Computed values

Crystal & Space group & Case & measured & Method & Remark & Result \\
\hline
monoclinic ordered Ge$_{0.5}$Si$_{0.5}$O$_{2}$ & P2$_{1}$/c & (010) slab, 8.6 Å film & - & rigid-ion Morse (force field) & - & surface energy 1.89 J/m2 \\
monoclinic ordered CdSnAs$_{0.5}$P$_{1.5}$ & C2 & - & - & LDA & doubtful: the gap is so narrow that the bands may be inverted & hole mass (harmonic mean over directions) 0.058 m_e \\
monoclinic Ge2 Ni1 Pt1 & P2$_{1}$/m & (010) slab, 3.6 Å film & - & GGA-PBEsol & - & mean distance to the nearest neighbour 2.411 Å; distance between the film's outermost nuclei 2.722 Å; shortest distance between two atoms 2.380 Å \\
chalcopyrite CuTlSe$_{2}$ & - & (110) slab, 6.2 Å film & - & r²SCAN & doubtful: it includes the strain energy of another functional's geometry & surface energy 0.36 J/m2 \\
orthorhombic Mo1 Si6 W2 & C222 & - & - & MS2 & doubtful: it includes the strain energy of another functional's geometry & formation energy -0.20 eV/atom \\
cubic ordered PbSe$_{0.25}$S$_{0.75}$ & Pm-3m & neutral Se antisite on the Pb site (SePb) (next to 4 S and 2 Se), 32-atom cell, from the pure elements & - & GGA-PBE & doubtful & formation energy 2.51 eV \\
tetragonal Ga1 Mn1 Ni2 & I4/mmm & (100) slab, 5.6 Å film & - & GGA-PBEsol & - & density of states within about 0.2 eV of the Fermi level 0.684 states/eV per atom; spin polarisation near the Fermi level -29.71 %; largest spin moment on one atom 3.756 μB \\
tetragonal As2 O1 Sr4 & I4/mmm & La substituting for Sr (LaSr) (10-fold site), 1 in 20 & - & MACE-MPA-0 (machine-learned potential) & - & substitution energy 0.06 eV \\
α-quartz SiO$_{2}$ & - & (0001) slab, 7.3 Å film & SiO2 (amorphous): ionisation energy = 9.4 eV & PBE0@PBE & - & ionization energy 10.21 eV \\
rhombohedral Hf2 N3 Zr2 & R3m & Nb substituting for Hf (NbHf) (6-fold site), 1 in 8 & - & SevenNet-0 (machine-learned potential) & - & substitution energy 1.58 eV \\
NiFe & Cmmm & Cr substituting for Fe (site 1 of 2), 1 in 18 & - & GGA-PBE & doubtful & density of states within about 0.4 eV of the Fermi level 0.928 states/eV per atom; spin polarisation near the Fermi level -46.36 %; net spin moment of the cell 52.97 μB; largest spin moment on one atom 2.687 μB \\
Cu3Al & Pmmn & (100) surface, 8.5 Å film & - & EAM (force field) & - & surface energy 1.17 J/m2 \\